First-principles data

Within r2SCAN+SOC, a Ta-for-Hf substitution in hafnium diantimonide in I4/mcm, No. 140 (1 in 8) is found to have a density of states within about 0.4 eV of the Fermi level of 0.341 states/eV per atom.
A Rh-for-Co substitution in filled skutterudite Co4SnSb12 (1 in 8) was studied in r2SCAN, where its density of states within about 0.4 eV of the Fermi level equals 0.318 states/eV per atom.
Within HSE03, the neutral Y self-interstitial in La2Y2O in P4/mmm, No. 123 (30-atom cell) is found to have a density of states within about 0.4 eV of the Fermi level of 0.816 states/eV per atom.
Al substituting for Sb (site 1 of 2) in Ca8BiSb5 in I-4 (1 in 10) was studied in TASK, where its density of states within about 0.4 eV of the Fermi level equals 0.241 states/eV per atom.
A Rh-for-Ni substitution in PtNiCu2 in I4/mmm, No. 139 (1 in 8) was studied in BEEF-vdW, where its density of states within about 0.4 eV of the Fermi level equals 1.339 states/eV per atom, its spin polarisation near the Fermi level equals -8.91 %, its net spin moment of the cell equals 1.498 μB and its largest spin moment on one atom equals 0.179 μB.
A Sb-for-Ni substitution in HfNi2Si2 in I4/mmm, No. 139 (1 in 10) was studied in LDA, where its density of states within about 0.4 eV of the Fermi level equals 0.391 states/eV per atom.
Within HSE06, a Zr-for-Sc substitution in ScPtNiSn in F-43m, No. 216 (1 in 8) is found to have a density of states within about 0.4 eV of the Fermi level of 0.387 states/eV per atom.
La2ScPd4Si3 in C222, No. 21 was studied in PBEsol, where its density of states within about 0.4 eV of the Fermi level equals 0.646 states/eV per atom.
Within PBEsol, TiVRu in I4mm, No. 107 is found to have a density of states within about 0.4 eV of the Fermi level of 0.537 states/eV per atom.
Within r2SCAN, a Mo-for-Co substitution in L12 TaCo3 (1 in 24) is found to have a density of states within about 0.4 eV of the Fermi level of 0.839 states/eV per atom.
Ga6N5Sb in Pm was studied in AM05, where its density of states within about 0.4 eV of the Fermi level equals 0.119 states/eV per atom.
A neutral vacant Ti site (next to 1 C and 5 N) in Ti5VC3N3 in Pm, No. 6 (24-atom cell) was studied in HSEsol, where its density of states within about 0.4 eV of the Fermi level equals 0.199 states/eV per atom.
HfSeTe in P2/m, No. 10 was studied in HSE06+D3(BJ), where its density of states within about 0.4 eV of the Fermi level equals 0.064 states/eV per atom.
Y5Bi4Sb in Immm was studied in SCAN, where its density of states within about 0.4 eV of the Fermi level equals 0.150 states/eV per atom.
A neutral vacant Ca site in CaCuF6 in R-3, No. 148 (32-atom cell) was studied in r2SCAN+D3(BJ), where its density of states within about 0.4 eV of the Fermi level equals 0.309 states/eV per atom, its spin polarisation near the Fermi level equals 68.26 %, its net spin moment of the cell equals 2 μB and its largest spin moment on one atom equals 0.726 μB.
Within r2SCAN+rVV10, Y3Pd2Zn in P-3m1, No. 164 is found to have a density of states within about 0.4 eV of the Fermi level of 0.615 states/eV per atom.
Within r2SCAN, a Mg-for-Zr substitution (6-fold site) in Zr3AlC2 MAX phase in P63/mmc, No. 194 (1 in 24) is found to have a density of states within about 0.4 eV of the Fermi level of 0.271 states/eV per atom.
Au substituting for Rh in ZrRhPdNi in Pmmm (1 in 8) was studied in N12, where its density of states within about 0.4 eV of the Fermi level equals 0.766 states/eV per atom and its largest spin moment on one atom equals 0.000 μB.
Within r2SCAN+D3(BJ)+SOC, a neutral H interstitial in Ti4MoC4N in R-3m (40-atom cell) is found to have a density of states within about 0.4 eV of the Fermi level of 0.269 states/eV per atom.
Within optB88-vdW, Zn substituting for Ga (site 2 of 3) in Ca2PtPd3Ga4 in C222 (1 in 12) is found to have a density of states within about 0.4 eV of the Fermi level of 0.441 states/eV per atom.
A Pb-for-Al substitution in SrNiAl2 in R-3m, No. 166 (1 in 16) was studied in BEEF-vdW, where its density of states within about 0.4 eV of the Fermi level equals 0.637 states/eV per atom.
Within EV93, a neutral Sr vacancy in Sr2Pd4AuGa3 in P-4m2 (30-atom cell) is found to have a density of states within about 0.4 eV of the Fermi level of 0.419 states/eV per atom.
Within HSE06, a Cd-for-Ag substitution in LaY4Ag in P4/mmm, No. 123 (1 in 4) is found to have a density of states within about 0.4 eV of the Fermi level of 1.168 states/eV per atom.
An Ag-for-Cu substitution in Cu2NiZnTe4 in I-42m, No. 121 (1 in 8) was studied in LDA, where its density of states within about 0.4 eV of the Fermi level equals 0.712 states/eV per atom.